Calculated properties

t-phase Hf0.5Zr0.5O2 (P42/nmc) with 6.25% Gd (cation-site basis) and 1.56% compensating O vacancies (O-site basis), in-plane lattice fixed to the polar phase's (111) plane at -2% biaxial strain, most stable orientation of this phase, one Hf15Zr15Gd2O63 special quasirandom structure by r2SCAN+rVV10 (remark: not checked against measurements; the tetragonal cell is distorted, and is tetragonal only on average) -> shortest cell edge in the pseudocubic setting 5.091 Å, intermediate pseudocubic lattice parameter 5.116 Å, max(apc, bpc, cpc) 5.207 Å
In/Ta-codoped Hf0.5Zr0.5O2 in the antipolar Pbca phase, 12.5 cation% In and 12.5 cation% Ta, relaxed lattice parameters and positions (zero stress), one Hf12Zr12In4Ta4O64 SQS, no configurational averaging by DFT-LDA (remark: not checked against measurements) -> shortest cell edge in the pseudocubic setting 4.959 Å, intermediate pseudocubic lattice parameter 5.015 Å, max(apc, bpc, cpc) 5.183 Å